Computed values

According to r2SCAN+rVV10, K18BiP5 (space group #8) has a magnetic moment of 0.0 μB/atom.
At the r2SCAN+rVV10 level, MnAuNbS4 (space group #156) shows a magnetic moment of 0.0 μB/atom.
According to DFT (r2SCAN), Ti6Mn5Ir (space group #71) has a magnetic moment of 0.3 μB/atom.
At the DFT (r2SCAN) level, Ag3CdFe3F14 (space group #166) (remark: the magnetic order is undecided) shows a magnetic moment of 0.2 μB/atom.